DFT results

Q: What does HSE06 hybrid DFT give for the Tc_Si defect in β-N₄Si₃ (spin magnetic moments of 1 and 2 μB in charge states +2 and +1, respectively) (remark: such energies were too low in their lab check)?
A: The classical (Franck-Condon) emission energy for radiative electron capture at charge +2 is 4.81 eV and the vertical valence-band-to-defect transition energy, initial charge +2 is 0.96 eV.

Task: estimate the r2SCAN meta-GGA result for W on Hf's site next to interstitial H in monoclinic HfO2 (P21/c) (net spin 1 μB at charge +2 and 2 μB at charge +1, in a metastable form at charge +1) (remark: the spin is unsure; the pair isn't bound at some charges; such energies were too low in their lab check).
Answer: classical (Franck-Condon) emission energy for radiative electron capture at charge +2 1.07 eV and vertical absorption energy for exciting an electron from the defect at charge +1 to the conduction band 2.88 eV

Task: estimate the r2SCAN meta-GGA result for interstitial Cu in alpha-Al2O3 (R-3c) (net spin 1 μB at charge +2 and 0 μB at charge +1) (remark: such energies were too low in their lab check).
Answer: classical (Franck-Condon) emission energy for radiative electron capture at charge +2 3.66 eV, vertical absorption energy for exciting an electron from the defect at charge +1 to the conduction band 6.39 eV, photon energy of vertical emission on hole capture at charge +1, if radiative 0.76 eV and vertical valence-band-to-defect transition energy, initial charge +2 3.49 eV

Q: What does DD-r2SCAN give for the Sr_La defect in A-type La₂O₃ (spin magnetic moments of 1 and 0 μB in charge states 0 and -1, respectively) (remark: the same atoms are lower as another defect; such values missed their lab check)?
A: The classical (Franck-Condon) emission energy for radiative electron capture at charge 0 is 3.92 eV.

Q: What does HSE06 hybrid DFT give for interstitial N in monoclinic ZrO2 (P21/c) (net spin 1 μB at charge +2 and 0 μB at charge +1) (remark: the host also self-traps holes; such energies were too low in their lab check)?
A: The photon energy of vertical emission on hole capture at charge +1, if radiative is 0.37 eV and the vertical valence-band-to-defect transition energy, initial charge +2 is 4.18 eV.